At the r²SCAN level, P migration by the interstitial mechanism in Ti (space group P63/mmc) (at the highest saddle for diffusion in three dimensions, P next to 6 Ti, host Ti displaced off the lattice sites) shows a lower vibrational energy ħω of P perpendicular to the migration path (host atoms fixed) of 36 meV and a higher vibrational energy ħω of P perpendicular to the migration path (host atoms fixed) of 57 meV.